First-principles data

Al$_2$BiS$_4$ (space group P4/nnc, #126) was studied in r2SCAN shifted to the HSE06 gap, where its static refractive index n(0) equals 2.46, its electronic part of the relative permittivity (ε$_{el}$) equals 6.06, its refractive index at 589 nm equals 2.64, its long-wavelength birefringence equals 0.084, its 589 nm birefringence equals 0.083 and its Abbe no. equals 11.
Within r²SCAN, Ru (space group P6$_3$/mmc, #194) is found to have a Ru 4d electron count per atom (filled states) of 7.1 and a band center ε_4d − E$_F$ of occupied Ru states of -3.20 eV.
Within r²SCAN, TiAuS$_2$ (space group R$\bar{3}$m, #166) is found to have a B$_0$ of 91 GPa.
SnAg$_2$SbS$_4$ (space group Pmn2$_1$, #31) was studied in r2SCAN+rVV10, where its Ag 4d contribution to N(E$_F$) in states per eV per Ag atom equals 0.34, its Sn 5s contribution to N(E$_F$) in states per eV per Sn atom equals 0.22, its Sn 5p contribution to N(E$_F$) in states per eV per Sn atom equals 0.15, its Sb 5s contribution to N(E$_F$) in states per eV per Sb atom equals 0.040, its Sb 5p contribution to N(E$_F$) in states per eV per Sb atom equals 0.19 and its S 3p contribution to N(E$_F$) in states per eV per S atom equals 0.49.
Pt$_6$RhFe$_2$ (space group C2/m, #12) was studied in r²SCAN, where its mean Bader atomic volume of iron equals 9.7 Å3, its mean Bader atomic volume of rhodium equals 14.2 Å3 and its mean Bader atomic volume of platinum equals 16.4 Å3.
NpHgCl$_3$ (space group P$\bar{1}$, #2) was studied in r2SCAN+rVV10 shifted to the HSE06 gap, where its principal refractive index at 589 nm (41° from b) equals 2.04, its principal refractive index at 589 nm (axis inclined 62° to c) equals 2.12 and its index of refraction at 11° to the a-axis for a wavelength of 589 nm equals 2.20.
Within r2SCAN+rVV10 shifted to the HSE06 gap, Au$_2$Na$_3$KSb$_2$ (space group Pm, #6) is found to have a RI at 589 nm (along b) of 2.92, an index of refraction at 34° to the a-axis for a wavelength of 589 nm of 3.10 and a principal refractive index at 589 nm (axis inclined 47° to c) of 5.45.
Within r²SCAN, Cu$_9$Pd$_2$Rh (space group P4/mmm, #123) is found to have a Rh 4d electron count per atom (filled states) of 8.7, a band center ε_4d − E$_F$ of occupied Rh states of -2.09 eV, a Pd 4d electron count per atom (filled states) of 9.5, a band center ε_4d − E$_F$ of occupied Pd states of -2.98 eV, a Cu 3d electron count per atom (filled states) of 9.8 and a band center ε_3d − E$_F$ of occupied Cu states of -2.53 eV.
Within r2SCAN+U+rVV10, MnCd$_3$I$_8$ (space group R$\bar{3}$m, #166) is found to have a closest Mn–I contact distance of 2.93 Å and a closest Cd–I contact distance of 2.98 Å.
Within r²SCAN, FeNbSb (space group F$\bar{4}$3m, #216) is found to have a shear elastic modulus of 89.0 GPa, a tensile modulus of 229 GPa, a Poisson ratio of 0.29, a density of 8.64 g cm⁻³, a bulk modulus of 179 GPa and a universal anisotropy index (5G_V/G$_R$ + K$_V$/K$_R$ − 6) of 0.35.
Within r²SCAN, Zr2Pd9Cu (space group P4/mmm) is found to have an interband imaginary permittivity ε″ at 3 eV of 18 and an interband imaginary permittivity ε″ at 5 eV of 7.5.
Within r²SCAN, the Mössbauer hyperfine parameters of 119Sn in Sn$_2$Mg$_2$CaSr (space group P3m1, #156) is found to have a mean IS (vs. CaSnO$_3$ or SnO$_2$) of 1.79 mm/s.
Within r2SCAN+rVV10 shifted to the HSE06 gap, C$_4$H$_6$CaN$_6$O$_8$P$_2$ (space group P2$_1$/c, #14) is found to have a static refractive index n(0) of 1.62, an electronic part of the relative permittivity (ε$_{el}$) of 2.61, a refractive index at 589 nm of 1.63, a long-wavelength birefringence of 0.094, a 589 nm birefringence of 0.099 and an Abbe no. of 50.
Pd$_8$Mo$_2$V (space group C2/m, #12) was studied in r²SCAN, where its plasma frequency equals 2.22 eV, its v$_F$,rms equals 1.89 ×10⁵ m/s, its resistivity–mean free path product (ρλ) equals 21.0 ×10⁻¹⁶ Ω m², its plasma frequency along the direction where it is lowest equals 2.06 eV, its largest intraband plasma frequency equals 2.44 eV and its ρλ product along the best axis equals 18.1 ×10⁻¹⁶ Ω m².
Be$_3$Ti (space group R$\bar{3}$m, #166) was studied in r²SCAN, where its mean Bader atomic volume of titanium equals 11.1 Å3 and its mean Bader atomic volume of beryllium equals 9.9 Å3.
Within r²SCAN, Zr2Ti5NbCo2 (space group P4/mbm) is found to have an electric field gradient V$_{zz}$ at Zr of 7.96 ×10²¹ V/m², an electric field gradient asymmetry η at the zirconium nucleus of 0.30, a magnitude of the Zr quadrupole coupling constant of 33.9 MHz, a highest pure quadrupole resonance frequency of zirconium of 9.98 MHz, an electric field gradient V$_{zz}$ at Nb of -8.25 ×10²¹ V/m² and an electric field gradient asymmetry η at the niobium nucleus of 0.00.
Within r²SCAN, PtPdSr$_6$ (space group R$\bar{3}$, #148) is found to have an electric field gradient V$_{zz}$ at Sr of -6.26 ×10²¹ V/m², an electric field gradient asymmetry η at the strontium nucleus of 0.24, a magnitude of the Sr quadrupole coupling constant of 46.2 MHz, a highest pure quadrupole resonance frequency of strontium of 7.66 MHz, an electric field gradient V$_{zz}$ at Pd of 1.32 ×10²¹ V/m² and an electric field gradient asymmetry η at the palladium nucleus of 0.00.
FeKSiO$_4$ (space group P6$_3$, #173) was studied in HSE, where its largest magnitude of the magnetisation integrated over one Fe-centred atomic sphere equals 3.84 μB and its largest magnitude of the magnetisation integrated over one O-centred atomic sphere equals 0.13 μB.
Within r²SCAN, Fe$_3$Hf$_2$Si$_4$ (space group Cmce, #64) is found to have an elastic constant C$_{11}$ of 339 GPa, an elastic constant C$_{12}$ of 124 GPa, an elastic constant C$_{13}$ of 117 GPa, an elastic constant C$_{22}$ of 299 GPa, an elastic constant C$_{23}$ of 89.1 GPa and an elastic constant C$_{33}$ of 338 GPa.
Within r2SCAN+rVV10, Cd$_4$PoSe$_3$ (space group Pmm2, #25) is found to have a mean Bader effective charge Q$_B$ of Cd of 0.73 e, a mean Bader effective charge Q$_B$ of Po of -0.51 e and a mean Bader effective charge Q$_B$ of Se of -0.81 e.
Pd$_3$Cu$_2$O$_8$ (space group C2/m, #12) was studied in HSE, where its computed minimum direct band gap equals 2.36 eV.
Ga$_3$FeNb$_2$ (space group P6$_3$/mmc, #194) was studied in r²SCAN, where its magnetic moment equals 0.0 μB per atom.
Within r2SCAN+rVV10, NpNaK$_2$Cl$_6$ (space group P2$_1$/c, #14) is found to have a hole effective mass along b of 39 m_e.
Within r2SCAN+rVV10, PuInCaBr$_6$ (space group P$\bar{3}$1c, #163) is found to have an on-site magnetic moment m_Pu of 4.81 μB.